First-principles data

Formula; Space group; Case; Theory; Remark; Result
alpha-alumina; R-3c, no. 167; O-site vacancy next to Al-site C (V_O–C_Al); HSE; "C_Al–v_O(-2) can rearrange into a lower defect; C_Al–v_O can rearrange into a lower defect; the host may rearrange around C_Al(-2)"; binding energy (positive if they attract) (C_Al(-2) + v_O(0) → C_Al–v_O(-2)) 2.14 eV
gamma-silicon nitride; -; Si-site P (P_Si), 8a site at (0.12, 0.12, 0.12); HSE; -; "transition level above valence band (+1/-1) 4.24 eV; transition level below conduction band (+1/-1) 0.51 eV"
rhombohedral LaNi3; R-3m, no. 166; (0001)-oriented surface, La-terminated, with 3 Ni beneath; r²SCAN; -; work function 2.31 eV
monoclinic K2ZrGe2O7; C2/c, no. 15; interstitial H atom (H_i); HSE; -; "transition level above valence band (+1/-1) 4.44 eV; transition level below conduction band (+1/-1) 1.50 eV"
SrMg2O3; Immm; (001) surface, ending in Mg over O, from the bulk band edges; r²SCAN; -; electron affinity 0.53 eV
cubic terbium hexaboride (TbB6); Pm-3m, no. 221; (111)-oriented surface, terminated by 3 B, with Tb beneath; r²SCAN; -; tensile surface stress averaged over directions 0.8 N/m
monoclinic TiSnO4; Cm, no. 8; O-site N (N_O), Wyckoff 2a (0.79, 0, 0.45), at the chemical potential limit that most favors the defect; r2SCAN with HSE06 band edges; -; formation energy with Fermi level in mid gap 2.80 eV
rhombohedral RbDyO2; R-3m, no. 166; native O interstitial (O_i); r2SCAN with HSE06 band edges; further charges may be stable; emission width at 300 K (hole capture at charge -2) 0.67 eV
Ag2AlBSe4; I-4; Se vacancy, in the growth that favours it most; r2SCAN with HSE06 band edges; -; "formation energy with Fermi level at valence band top (charge +2) 1.04 eV; formation energy with Fermi level at valence band top (charge +1) 2.34 eV; formation energy with Fermi level at valence band top (charge 0) 2.38 eV; formation energy with Fermi level at valence band top (charge -1) 4.08 eV; formation energy with Fermi level at valence band top (charge -2) 6.35 eV; formation energy with Fermi level at valence band top (charge -3) 9.40 eV"
D88 Zr5Si3; -; dilute Si-site B (B_Si); r²SCAN; with a chemical potential of -1.84 eV for the replaced atom; heat of solution from its element -0.09 eV
olivine-type sodium tetrachlorozincate; -; (010)-oriented surface, terminated by a half-occupied layer of Na, with Cl beneath, from the bulk band edges; HSE; -; electron affinity 2.02 eV
CsTmZnTe3; Cmcm; Mg on Tm's site; r2SCAN+rVV10 with HSE06 band edges; further charges may be stable; emission width at 300 K (electron capture at charge 0) 0.47 eV
tetragonal zircon BiVO4; I41/amd; V on Bi's site; HSE; -; "transition level above valence band (-1/-2) 3.32 eV; transition level below conduction band (-1/-2) 0.42 eV"
Hf5Ge2.25Sn0.75; P63/mcm, no. 193; randomly mixed alloy; r²SCAN; -; "mean nearest neighbour distances (Hf–Ge) 2.86 Å; mean nearest neighbour distances (Hf–Sn) 2.94 Å; mean nearest neighbour distances (Ge–Ge) 3.33 Å; mean nearest neighbour distances (Ge–Sn) 3.29 Å; mean nearest neighbour distances (Sn–Sn) 3.29 Å"
ZrNiGe; Pnma; (001) surface, ending in Ni over Ge; r²SCAN; -; outer atoms move out from slab middle (Ni) -0.29 Å
cubic YbRh; Pm-3m, no. 221; (100)-oriented surface, terminated by a half-occupied layer of Yb, with Rh beneath; r²SCAN; -; work function 2.58 eV
C9H5CrNO4; P21/c; O vacancy, site 4e at 0.45 0.62 0.05, in equilibrium with the phases into which the crystal would decompose; r2SCAN+rVV10 with HSE06 band edges; -; formation energy with Fermi level in mid gap 1.66 eV
hexagonal Ni6Si2B; P-62m, no. 189; (11-20)-oriented surface, terminated by 2 Ni, with Si2B beneath; r²SCAN; -; work function 4.80 eV
cubic europium hexaboride (EuB6); Pm-3m, no. 221; (100)-oriented surface, terminated by a half-occupied layer of Eu, with B beneath; r²SCAN; -; tensile surface stress averaged over directions -1.2 N/m
orthorhombic ZnGaON; Pca21, no. 29; N-site S (S_N); HSE; -; "transition level above valence band (+1/0) 2.65 eV; transition level below conduction band (+1/0) 0.03 eV"
triclinic Al17O21N3; P1, no. 1; N-on-O antisite (N_O), 1a site at (0.15, 0.9, 0.17); r2SCAN with HSE06 band edges; further charges may be stable; "zero phonon line (electron capture at charge 0) 4.21 eV; relaxation energy (electron capture at charge 0) 1.37 eV; mean phonon energy (electron capture at charge 0) 78 meV; lower bound on the Huang Rhys factor (electron capture at charge 0) 17.5; classical barrier to nonradiative capture (electron capture at charge 0) 1.47 eV; emission peak if radiative (electron capture at charge 0) 2.84 eV"
cubic MgPd2Sb; Fm-3m, no. 225; dilute Cu dopant; r²SCAN; "it replaces Mg; with a chemical potential of -1.15 eV for the replaced atom"; heat of solution from its element 0.21 eV
tetragonal Y2RuAu; P4/mmm, no. 123; Au_Ru–Ru_Au double antisite, charge: 0; r²SCAN; -; energy to exchange two nearby atoms 0.76 eV
PuS; R-3m; (0001) surface, ending in half a plane of S over Pu; r²SCAN; -; surface energy 1.55 J/m2
monoclinic hafnium oxide; P21/c, no. 14; Hf-site Sr next to O-site S (Sr_Hf–S_O); r²SCAN; -; "metastable transition level above valence band (+3/+2) 0.40 eV; metastable transition level above valence band (+2/+1) 1.64 eV; metastable transition level above valence band (+1/0) 0.91 eV; metastable transition level above valence band (0/-1) 2.09 eV; metastable transition level above valence band (-1/-2) 1.56 eV"
Ca3SbBO3; P63/mmc; Li on Ca's site, site 4f at 1/3 2/3 0.61; r2SCAN with HSE06 band edges; further charges may be stable; "unpaired electrons (charge 0) 1; unpaired electrons (charge -1) 0.00"
Ca2Fe7O11; C2/m; (11-1) surface, ending in CaFeO2 over O, from the bulk band edges; r²SCAN; -; electron affinity 2.38 eV
Sc2Ni3Pt3; Pmmm; (112) surface, ending in Sc2Ni3Pt3 over Sc2Ni3Pt3; r²SCAN; -; work function 4.45 eV
monoclinic Ba2Ti4O9F2; C2/m, no. 12; F-on-O antisite (F_O), Wyckoff 4i, x = 0.12, y = 0, z = 0.35, growth conditions giving the defect its lowest formation energy; r2SCAN with HSE06 band edges; further charges may be stable; formation energy with Fermi level in mid gap -1.31 eV
monoclinic ordered TiPtSn0.5Si0.5; Pm, no. 6; Si-site Al (Al_Si), 1a site at (0.25, 0, 0.24); r2SCAN with HSE06 band edges; -; "transition level above valence band (0/-1) 0.03 eV; transition level below conduction band (0/-1) 1.41 eV"
rhombohedral Cu2Cr3TaS8; R-3m, no. 166; (10-11)-oriented surface, Cu-terminated, with 4 S beneath; r²SCAN; -; work function 6.04 eV
monoclinic calcium metaphosphate (CaP2O6); Cc, no. 9; O-site C (C_O), 4a site at (0.11, 0.1, 0.54); DD-RSH-CAM; -; "transition level above valence band (+2/+1) 3.03 eV; transition level below conduction band (+2/+1) 7.47 eV; transition level above valence band (+1/0) 5.55 eV; transition level below conduction band (+1/0) 4.95 eV; transition level above valence band (0/-1) 6.09 eV; transition level below conduction band (0/-1) 4.41 eV"